With PET-OMat-S (machine-learned potential), we obtain for Laᵢ⁰ in AgLa₃SiS₇ in P6₃, No. 173 (24-atom supercell, referenced to the pure elements) a defect formation energy of 0.87 eV.

With PBE, we obtain for V(Sc)⁰ (site 2 of 2) in Sc₃LaN₄ in Cmmm, No. 65 (32-atom supercell, referenced to the pure elements) a defect formation energy of 9.18 eV.

With PBE, we obtain for V(Al)⁰ (site 2 of 3) in Al₅As₄Sb in I4̄m2, No. 119 (30-atom supercell, referenced to the pure elements) (remark: doubtful: it includes the strain energy of another functional's geometry) a defect formation energy of 3.75 eV.

Calculations on a neutral S vacancy in Cu2ZnSnS2Se2 in Fmm2 (32-atom cell, from the pure elements) with MACE-MPA-0 (machine-learned potential) yield a defect formation energy of 1.79 eV.

Calculations on Al(P)⁰ (site 1 of 2) in Al₃AsP₂ in P3m1, No. 156 (24-atom supercell, referenced to the pure elements) with LDA (remark: doubtful: it includes the strain energy of another functional's geometry) yield a defect formation energy of 3.78 eV.

With r2SCAN, we obtain for V(Sn)⁰ (site 1 of 4) in SnSi₂ in P3m1, No. 156 (Sn-rich limit, 36-atom supercell) a defect formation energy of 3.07 eV.

Calculations on a neutral O vacancy (next to 2 Ta) in Ba2TiTaO6 in P4/mmm (30-atom cell, from the pure elements) with PBEsol yield a defect formation energy of 6.75 eV.

With PBEsol, we obtain for Alᵢ⁰ in MgCu2-type Al₂Sr (Al-rich limit, 24-atom supercell) (remark: doubtful) a defect formation energy of 2.06 eV.

With PBEsol, we obtain for Ptᵢ⁰ in Pt₅La in P6/mmm, No. 191 (La-rich limit, 36-atom supercell) (remark: doubtful) a defect formation energy of 2.07 eV.

With rev-vdW-DF2, we obtain for As(Sb)⁰ in In₄PAs₂Sb in P3m1, No. 156 (32-atom supercell, referenced to the pure elements) (remark: doubtful: it includes the strain energy of another functional's geometry) a defect formation energy of -0.53 eV.

Calculations on V(Se)⁰ (site 1 of 2) in Al₂GaInSe₆ in R3, No. 146 (30-atom supercell, referenced to the pure elements) with PET-OMAD-S+D3(BJ) (machine-learned potential) yield a defect formation energy of 2.35 eV.

Calculations on V(Se)⁰ in TiZrS₂Se₂ in P3̄m1, No. 164 (24-atom supercell, referenced to the pure elements) with PBE+D3(BJ) yield a defect formation energy of 2.84 eV.

Calculations on a neutral O interstitial in Ba2CoO4 in Pnma (28-atom cell, from the pure elements) with r2SCAN (remark: not the ground state) yield a defect formation energy of 0.68 eV.

With r²SCAN+rVV10, we obtain for V(Si)⁰ (next to 8 Pd and 1 Pt) in Pd₅PtGeSi₂ in P1, No. 1 (27-atom supercell, referenced to the pure elements) (remark: doubtful: it includes the strain energy of another functional's geometry) a defect formation energy of 2.94 eV.

Calculations on V(O)⁰ (site 2 of 2) in SiCO₄ in C222₁, No. 20 (24-atom supercell, referenced to the pure elements) with SevenNet-0 (machine-learned potential) yield a defect formation energy of 4.30 eV.

Calculations on V(O)⁰ (site 3 of 8) in silicon(IV) oxide (SiO₂) in P1, No. 1 (O-rich limit, 24-atom supercell) with SevenNet-0 (machine-learned potential) yield a defect formation energy of 5.79 eV.

Calculations on a neutral C-on-Si antisite in TiSiC2 in P3m1 (36-atom cell, from the pure elements) with PBEsol yield a defect formation energy of 4.55 eV.

Calculations on V(Bi)⁰ in a sheet of ScBiSeTe₂ (20-atom supercell, referenced to the pure elements) with revTPSS (remark: doubtful: it includes the strain energy of another functional's geometry) yield a defect formation energy of 1.56 eV.

Calculations on a neutral Hf-on-Ti antisite in HfTiO4 in Pmn21 (24-atom cell, from the pure elements) with PBE (remark: doubtful) yield a defect formation energy of -1.11 eV.

With PET-OMat-S (machine-learned potential), we obtain for V(Al)⁰ in AlGa₂PSb₂ in P3m1, No. 156 (24-atom supercell, referenced to the pure elements) a defect formation energy of 2.38 eV.

Calculations on Al(Sb)⁰ (site 1 of 5) in aluminium antimonide (AlSb) in P1, No. 1 (Sb-rich limit, 30-atom supercell) with PBEsol yield a defect formation energy of 0.40 eV.

With PBE, we obtain for Ru(Ni)⁰ in Al₂NiRu in Fm3̄m, No. 225 (32-atom supercell, referenced to the pure elements) (remark: doubtful: it includes the strain energy of another functional's geometry) a defect formation energy of -0.38 eV.

Calculations on S(Se)⁰ in a sheet of Mo₃Se₂S₄ (36-atom supercell, referenced to the pure elements) with RPBE (remark: doubtful: it includes the strain energy of another functional's geometry) yield a defect formation energy of -0.29 eV.

With PBE, we obtain for Oᵢ⁰ in ZnLaPO in Pmmn, No. 59 ((100) biaxial strain ε = +0.5% (indexed on the ordered crystal's axes), 32 atoms per cell, elemental reference states) a defect formation energy of -1.90 eV.